DFT results

Within PBEsol on r²SCAN geometries, Os_Rh at the unstable stacking fault along the 1/6[11-2] slip path on (111) in elemental rhodium (space group Fm-3m, #225) (remark: not checked against measurements) is found to have a ΔE_seg (site adjacent to the fault plane, nearest position, negative = segregation favored) of 0.098 eV and an E_seg at the most stable site near the fault, negative for binding of -0.059 eV.

Within r²SCAN (VASP), Al substituting for Ga at the (110) antiphase boundary in gallium monoarsenide (space group F-43m, #216) (after shear displacement parallel to the boundary plane, starting from the ideal structure, defect charge q = 0) (remark: not checked against measurements) is found to have a ΔE_seg (site adjacent to the fault plane, nearest position, negative = segregation favored) of 0.266 eV and an E_seg at the most stable site near the fault, negative for binding of 0.003 eV.

Within r2SCAN, a Te vacancy at the coherent (111) twin boundary in cadmium(II) telluride (space group F-43m, #216) (rotational twin, defect charge q = 0) (remark: not checked against measurements; the reference site may not be converged) is found to have a ΔE_seg (site adjacent to the fault plane, nearest position, negative = segregation favored) of -0.003 eV.

Within PBEsol on r²SCAN geometries, Mn_Ir at the (111) CTB in iridium (space group Fm-3m, #225) (remark: not checked against measurements; this method finds another magnetic state) is found to have a ΔE_seg (site adjacent to the fault plane, nearest position, negative = segregation favored) of -0.089 eV.

B substituting for one Si atom at a depth of 2.1 Å in Sc-terminated ScSi(010) (axes c < a < b) was studied in r²SCAN+rVV10 on rescaled rev-vdW-DF2 geometries (remark: the same calculation in rev-vdW-DF2 missed its lab check on pure metals; run without spin, though it may be magnetic; reference state: run without spin, though it may be magnetic), where its solute segregation energy (zero at the corresponding site 5.4 Å deep, negative where this site is more stable) equals -0.03 eV.

Within HSE06 on r²SCAN geometries, N_Se at the (111) intrinsic stacking fault in zinc monoselenide (space group F-43m, #216) (charge state -1) (remark: not checked against measurements) is found to have a dopant segregation energy at the site closest to the fault plane, taken from the side of the polar fault with the lower dopant energy, negative values meaning segregation is favored of 0.030 eV and a minimum segregation energy over sites near the planar fault, for the side of the polar fault on which the defect has the lower energy, negative if bound to the fault of 0.010 eV.

Within PBEsol on r²SCAN geometries, Te on Si's site at the antiphase boundary on (110) in SiC (space group F-43m) (after sliding sideways from the ideal structure, charge 0) (remark: not checked against measurements; the reference site may not be converged; the charge may not stay on the guest) is found to have a ΔE_seg (site adjacent to the fault plane, nearest position, negative = segregation favored) of -1.287 eV.

Within RPBE on r²SCAN geometries, Mo_W at the (112) CTB in wolfram (space group Im-3m, #229) (remark: not checked against measurements) is found to have a ΔE_seg (site adjacent to the fault plane, nearest position, negative = segregation favored) of -0.005 eV and an E_seg at the most stable site near the fault, negative for binding of -0.042 eV.

Interstitial H at the intrinsic stacking fault on (111) in Ru (space group Fm-3m) was studied in PBEsol on rescaled r²SCAN geometries (VASP) (remark: not checked against measurements), where its defect–fault interaction energy at the energetically preferred fault site, negative if attractive equals 0.148 eV and its E_seg at the most stable site near the fault, negative for binding equals 0.017 eV.

Within HSE06 on r²SCAN geometries, N_As at the (111) CTB in indium monoarsenide (space group F-43m, #216) (rotational twin, defect charge q = 0) (remark: not checked against measurements) is found to have a ΔE_seg (site adjacent to the fault plane, nearest position, negative = segregation favored) of -0.014 eV.

Within RPBE on rescaled r²SCAN geometries (VASP), Te_Al at the (111) intrinsic stacking fault in aluminium (space group Fm-3m, #225) (remark: not checked against measurements) is found to have a ΔE_seg (site adjacent to the fault plane, nearest position, negative = segregation favored) of -0.162 eV.

Ge on Au's site at the top of the slip by 1/6[11-2] on (111) in Au (space group Fm-3m) was studied in r2SCAN (remark: not checked against measurements), where its ΔE_seg (site adjacent to the fault plane, nearest position, negative = segregation favored) equals -0.054 eV and its Δγ per 1% of sites (dilute random solution estimate) equals -2.3 mJ/m².

Within r2SCAN, Cl substituting for S at the I2 intrinsic stacking fault on (0001) in cadmium monosulfide (space group P6_3mc, #186) (charge state +1) (remark: not checked against measurements) is found to have a dopant segregation energy at the site closest to the fault plane, taken from the side of the polar fault with the lower dopant energy, negative values meaning segregation is favored of 0.031 eV and a minimum segregation energy over sites near the planar fault, for the side of the polar fault on which the defect has the lower energy, negative if bound to the fault of 0.003 eV.

W substituting for Ru at the (110) antiphase boundary in ruthenium monoaluminide (space group Pm-3m, #221) (R = 1/2[1-11], after in-plane sliding away from the ideal structure) was studied in r2SCAN (remark: not checked against measurements; the reference site may not be converged), where its ΔE_seg (site adjacent to the fault plane, nearest position, negative = segregation favored) equals -0.289 eV.

Na in an interstitial site at the coherent twin boundary with (111) twin plane in elemental silicon (space group Fd-3m, #227) (charge state +1) was studied in HSE06 on r²SCAN geometries (VASP) (remark: not checked against measurements), where its defect–fault interaction energy at the energetically preferred fault site, negative if attractive equals -0.702 eV.

Mn substituting for Ga at the I2 intrinsic stacking fault on (0001) in gallium mononitride (space group P6_3mc, #186) (charge state -1) was studied in HSE06 on r²SCAN geometries (remark: not checked against measurements), where its dopant segregation energy at the site closest to the fault plane, taken from the side of the polar fault with the lower dopant energy, negative values meaning segregation is favored equals 0.070 eV and its minimum segregation energy over sites near the planar fault, for the side of the polar fault on which the defect has the lower energy, negative if bound to the fault equals 0.005 eV.

Within r²SCAN+rVV10 on rescaled rev-vdW-DF2 geometries, C replacing one Rh atom at a depth of 0.5 Å in Si-terminated RhSi(011) (MnP structure) (axis convention b < a < c, C relaxes away from the substitutional site) (remark: the same calculation in rev-vdW-DF2 missed its lab check on pure metals; reference state: a whole plane shifted sideways, so it may depend on the slab's size) is found to have a solute segregation energy (zero at the corresponding site 3.3 Å deep, negative where this site is more stable) of -0.13 eV.

Within r²SCAN (VASP), Tl on In's site at the coherent twin boundary on (111) in InP (space group F-43m) (a rotation twin, charge 0) (remark: not checked against measurements) is found to have a ΔE_seg (site adjacent to the fault plane, nearest position, negative = segregation favored) of -0.001 eV.

Si_Al at the (111) intrinsic stacking fault in aluminium nitride (space group F-43m, #216) (charge state +1) was studied in HSE06 on r²SCAN geometries (VASP) (remark: not checked against measurements; uncertain by about 0.02 eV from the potential step across the fault), where its dopant segregation energy at the site closest to the fault plane, taken from the side of the polar fault with the lower dopant energy, negative values meaning segregation is favored equals 0.263 eV and its minimum segregation energy over sites near the planar fault, for the side of the polar fault on which the defect has the lower energy, negative if bound to the fault equals 0.060 eV.

P_Ta at the (112) CTB in elemental tantalum (space group Im-3m, #229) (after a lateral shift from the ideal structure) was studied in PBEsol on r²SCAN geometries (remark: not checked against measurements; the reference site may not be converged), where its ΔE_seg (site adjacent to the fault plane, nearest position, negative = segregation favored) equals -0.287 eV and its E_seg at the most stable site near the fault, negative for binding equals -0.400 eV.

In_Ag at the (111) intrinsic stacking fault in metallic silver (space group Fm-3m, #225) was studied in r²SCAN (VASP) (remark: not checked against measurements), where its ΔE_seg (site adjacent to the fault plane, nearest position, negative = segregation favored) equals -0.020 eV.

B in an interstitial site at the coherent twin boundary with (112) twin plane in molybdenum (space group Im-3m, #229) was studied in r2SCAN (remark: not checked against measurements; may not be converged with the cell's size), where its defect–fault interaction energy at the energetically preferred fault site, negative if attractive equals -1.325 eV.

Within RPBE on rescaled rev-vdW-DF2 geometries, W in place of one Co atom 0.1 Å below the Co/Si-terminated CoSi(100) surface (remark: the same calculation in rev-vdW-DF2 missed its lab check on pure metals) is found to have a solute segregation energy (zero at the corresponding site 4.3 Å deep, negative where this site is more stable) of -0.24 eV.

Within rev-vdW-DF2, a single B-for-Ni substitution (site depth 0.7 Å) in Ni-terminated δ-Ni2Si(100) (shortest axis b, longest axis c) (remark: this method missed its lab check on pure metals) is found to have a solute segregation energy (zero at the corresponding site 3.8 Å deep, negative where this site is more stable) of -0.10 eV.